a-InGaZnO (In:Ga:Zn = 1:2:1) with one O atom replaced by Cl (charge +1, as a chloride ion, with Cl bonded to In at 2.47 Å, In at 2.62 Å, In at 2.96 Å) was studied in r²SCAN (remark: a learned potential made the glass), where its largest harmonic vibrational wavenumber with only the defect atoms free to move equals 292 cm⁻¹ and its q_Bader of that Cl equals -0.64 e.